First-principles data

We ran DFT-HSE06 on MgIn4GaO8 (R3m) (remark: doubtful: it includes the strain energy of another functional's geometry) and found that its energy of mixing ΔE_mix (reference states: MgGa5O8 and MgIn5O8, both in space group F-43m) is 14.18 meV atom⁻¹.
When MgIn3Ga2O8 (Imm2) is calculated with r²SCAN+D3(BJ) (remark: doubtful: it includes the strain energy of another functional's geometry), the energy of mixing ΔE_mix (reference states: MgGa5O8 and MgIn5O8, both in space group F-43m) is 17.65 meV atom⁻¹.